First-principles data

## Si(CN2)2 (100) (Pn-3m, #224), top layer half a plane of Si, then 2 N
r²SCAN results
surface energy: 1.6 J/m2